Computed values

Within r²SCAN+D4, antimony(III) sulfide [R-3m, rhombohedral] is found to have a net magnetization of 0.00 μB per atom.
Within r²SCAN, Cu2Si2Tb [I4/mmm, tetragonal] (remark: 4f moments left out) is found to have a net magnetization of 0.00 μB per atom.
Within r²SCAN, Mn3Fe2Ge2Si [Cm] is found to have a net magnetization of 0.00 μB per atom.
C3Nb2Ti2 [C2/m, monoclinic] was studied in r²SCAN, where its net magnetization equals 0.00 μB per atom.
AsB2P [Pca21, orthorhombic] was studied in r²SCAN+rVV10, where its net magnetization equals 0.00 μB per atom.
I6PbTi [P-3m1, trigonal] was studied in r²SCAN+rVV10, where its net magnetization equals 0.00 μB per atom.
Within r²SCAN, Cu4NdP2 [R-3m, rhombohedral] (remark: 4f moments left out) is found to have a net magnetization of 0.00 μB per atom.
BC16Ga15TiV47 [P1, triclinic] was studied in r²SCAN, where its net magnetization equals 0.00 μB per atom.
Mg2S3Se5Sn3 [P213, cubic] was studied in r²SCAN+rVV10, where its net magnetization equals 0.00 μB per atom.
Within r²SCAN, Al8Ni5Pt5TiZn [I-4, tetragonal] is found to have a net magnetization of 0.00 μB per atom.
As14Bi10O35 [P1, triclinic] was studied in r²SCAN, where its net magnetization equals 0.00 μB per atom.
Within HSE06, As2In2Sr [P63/mmc, hexagonal] is found to have a net magnetization of 0.00 μB per atom.
Within r²SCAN, strontium dinitrate [Pa-3, cubic] is found to have a net magnetization of 0.00 μB per atom.
Sc7Zr2N6 [P-31m] was studied in r²SCAN+rVV10, where its net magnetization equals 0.00 μB per atom.
Within r²SCAN, Sr5O4Te [Cmmm] is found to have a net magnetization of 0.00 μB per atom.
Within r²SCAN+rVV10, As3GaGeZn [C2221, orthorhombic] is found to have a net magnetization of 0.00 μB per atom.